| compound | symmetry | method | calculated energy gap [eV] |
|---|---|---|---|
| Pd3Ag2Pb | Cmmm, No. 65 | OFR2 | 0.00 |